DFT results

Formula & Symmetry & System & Functional & Remark & Result \\
\hline
CaNiSb2(100) slab & P4/nmm & film thickness 10.8 Å & r²SCAN+rVV10 & - & work function Φ 4.22 eV \\
Pd7Cu3 & C2/m & neutral vacancy on the Cu sublattice (VCu) (next to 2 Cu and 10 Pd), 30 atoms/cell & BEEF-vdW & - & DOS within ~0.4 eV of EF 1.059 states/eV per atom \\
TiRuSi(100) slab & Pnma & film thickness 6.0 Å & hybrid DFT (HSE06) & doubtful: it includes the strain energy of another functional's geometry & specific surface energy 2.86 J m⁻² \\
HfTi3C2N2 & Pmmm & N-site O (ON) (next to 2 Hf and 4 Ti), dopant: O, 25% & WC & - & DOS within ~0.4 eV of EF 0.291 states/eV per atom \\
MgCuSb & Cmc2_1 & neutral Mg on the Cu site (MgCu), 24-site supercell, all Δμ = 0 relative to the elemental phases & SevenNet-l3i5 (machine-learned potential) & - & energy of formation 0.28 eV \\
Ti3Mo & Imma & (110) surface, 6.8 Å film & DFT-PBEsol & - & DOS within ~0.2 eV of EF 1.580 states/eV per atom \\
Si3C2Sn & P3m1 & C-site P (PC) (site 2 of 4), sublattice concentration 1/12 & hybrid DFT (HSE06) & - & DOS within ~0.4 eV of EF 0.072 states/eV per atom \\
Nb5Cr4Al & P4/mmm & neutral Cr vacancy (site 1 of 2), 40-atom cell & DFT (r2SCAN) & - & DOS within ~0.4 eV of EF 0.888 states/eV per atom \\
InBP2 & R3m & - & DFT (r2SCAN) & - & formation energy 0.05 eV atom⁻¹ \\
Zn3In & - & film with its surfaces parallel to the (001) planes, ca. 8 Å thick, outermost indium exchanged for cadmium & hybrid DFT (HSE06) & doubtful & DOS within ~0.2 eV of EF 0.320 states/eV per atom \\
PbCdBr2I2 & C2/m & atomically thin sheet, 2-layer-thick film & r²SCAN+D3(BJ) & - & average nearest-neighbor distance 2.923 angstrom; height difference Δz between the highest and lowest atoms 10.26 angstrom; average interlayer spacing 6.651 angstrom \\
ScIn2Ga2N5 & Cm & - & DFT-PBEsol & doubtful & average electronic part of the relative permittivity 7.064; zero-frequency electronic refractive index (directional average) 2.658 \\